At the PBE level, TiAgCu2 (I-4m2) shows a density of states within about 0.2 eV of the Fermi energy of 0.854 states/eV per atom and a Fermi-surface average of v_F of 2.699 10⁵ m/s.
At the CHGNet 0.3.0 (machine-learned potential) level, InAlN2 (P3m1) (-3.6% (10-10) biaxial strain) shows an E_strained − E_unstrained of 25.76 meV/atom and an average in-plane normal stress (+ tensile, − compressive) of -8.262 GPa.